Calculated properties

GGA-PBEsol predicts that In2Pd3Zn (P4/mmm) has an elastic constant C33 of 173.7 GPa, an elastic constant C44 of 65.25 GPa, a Drude plasma energy (mean over directions) of 6.931 eV, a Drude plasma energy (in the basal plane) of 7.157 eV, a Drude plasma energy (along c) of 6.454 eV and a resistivity times mean free path, ρλ (mean over directions) of 9.757 10⁻¹⁶ Ω m².
GGA-PBEsol gives Hf3Pb (Cmcm) (remark: without LO-TO splitting) a highest zone-center phonon frequency of 145 cm⁻¹.